First-principles data

According to HSE, a Cl interstitial defect in a-Hf$_{18.18}$La$_{18.18}$O$_{63.64}$ (remark: this method missed its lab check; a learned potential made the glass) has a 1σ site-to-site variation in the vertical trap level above E$_{V}$, charge state change 0 to -1 of 0.27 eV. According to HSE, a C interstitial defect in a-O$_{60}$Sr$_{20}$Ti$_{20}$ (remark: this method missed its lab check; a learned potential made the glass) has a 1σ site-to-site variation in the vertical trap level above E$_{V}$, charge state change -4 to -3 of 0.25 eV. At the HSE level, interstitial Cl in amorphous AlN (remark: this method missed its lab check in oxides; a learned potential made the glass; only 2 of 6 sites gave a value) shows a 1σ site-to-site variation in the vertical trap level above E$_{V}$, charge state change 0 to +1 of 0.13 eV. At the HSE level, Cu on La's site in amorphous La2O3 (remark: this method missed its lab check; a learned potential made the glass) shows a 1σ site-to-site variation in the vertical trap level above E$_{V}$, charge state change -1 to -2 of 0.26 eV and a 1σ site-to-site variation in the vertical trap level above E$_{V}$, charge state change -2 to -1 of 0.36 eV.